{"formula": "InGaZnO₄ (amorphous)", "case": "Zn atom (bonded to 4 O; 2.30 Å from the defect) at an O vacancy holding one H (charge -1; as H on metal; the missing O was bonded to 2 Ga and 1 Zn; nearest metals In at 2.0 Å, In at 2.1 Å, In at 2.4 Å, Ga at 2.8 Å and Ga at 3.5 Å)", "xc": "HSE06 on r2SCAN geometries", "remark": "such values missed their lab check; a learned potential made the glass; it may ionize in a larger cell; metals trap two of the electrons, and in HSE06 such forms are almost never as stable as charge +1", "⁶⁷Zn quadrupole coupling constant (C_Q) [MHz]": 17.5}